Calculated properties

When LaYB4C4 (space group P4/mbm) is calculated with r2SCAN, the E_f is -0.53 eV per atom.
We ran r2SCAN+U on orthorhombic Ni4Nb2O9 (space group Pbcn) and found that its E_f is -2.07 eV per atom.
We ran r2SCAN on Ca6CuSn2N (space group Fm-3m) and found that its E_f is -0.66 eV per atom.
When Ga3GeSbAs2 (space group Imm2) is calculated with r2SCAN+rVV10, the E_f is -0.27 eV per atom.
We ran r2SCAN+U on MnSnGeO6 (space group P312) and found that its E_f is -1.90 eV per atom.
When BaAl2Si2O8 (space group P2_1/c) is calculated with r2SCAN, the E_f is -3.28 eV per atom. In experiments on BaAl2Si2O8 (phase not stated), the formation enthalpy is -4222.1 kJ/mol (298 K).
When Mo2OsAl4B2 (space group Cmmm) is calculated with r2SCAN, the E_f is -0.53 eV per atom.
When Ca4Sc3N5 (space group P-3m1) is calculated with r2SCAN, the E_f is -1.45 eV per atom.
When Mn2Cu4Ga9 (space group P-3m1) is calculated with r2SCAN, the E_f is -0.10 eV per atom.
We ran r2SCAN on ZnAlAsSe (space group P3m1) and found that its E_f is -0.73 eV per atom.
We ran r2SCAN on CaLaBeAl3Si4 (space group P3m1) and found that its E_f is -0.32 eV per atom.
When Cu3O2(BO3) (space group P2_1/c) is calculated with r2SCAN+U, the E_f is -1.25 eV per atom.
We ran r2SCAN on Ba2NbO4 (space group P4/mmm) and found that its E_f is -3.02 eV per atom.
We ran r2SCAN on MgAl2O4 (space group R-3) and found that its E_f is -3.21 eV per atom. Measurements on MgAl2O4 (spinel, Fd-3m) find a formation enthalpy of -2300.3 kJ/mol (298 K, internally consistent dataset, optimised value).
When AlIrTeO6 (space group P4_2nm) is calculated with HSE06, the E_f is -1.50 eV per atom.
We ran r2SCAN on Sc2RuB2 (space group Cmmm) and found that its E_f is -0.70 eV per atom.
When LaReN2 (space group I-42d) is calculated with r2SCAN, the E_f is -0.55 eV per atom.
When LiAl2NbN4 (space group P2/m) is calculated with r2SCAN, the E_f is -1.17 eV per atom.
When CaPo (space group P6_3/mmc) is calculated with r2SCAN+rVV10, the E_f is -1.62 eV per atom.
When Cs4ZnSb2 (space group R-3m) is calculated with r2SCAN+rVV10, the E_f is -0.59 eV per atom.
We ran r2SCAN on Ta4InSnB4 (space group P-6m2) and found that its E_f is -0.49 eV per atom.
When BiSnSe2 (space group R-3m) is calculated with r2SCAN+rVV10, the E_f is -0.28 eV per atom.
We ran r2SCAN on CuGaGeSiAs4 (space group I-4) and found that its E_f is -0.19 eV per atom.
We ran r2SCAN on Ca2YTe3 (space group P-3m1) and found that its E_f is -1.79 eV per atom.